When a (100)-oriented cubic PaAs surface (space group Fm$\bar{3}$m, #225) is calculated with GGA-PBE, the E$_{vac}$ − E$_{F}$ is 3.23 eV.
When three-coordinate oxygen vacancy neighboring tin in the polar HfO$_{2}$ polymorph at a relative chemical potential Δμ(O) of −2 eV is calculated with VASP (HSE06 single points, Freysoldt), the energy depth of the first captured electron is 3.30 eV, the optical detrapping energy of the first captured electron is 4.88 eV and the binding energy (BE) is 0.129 eV.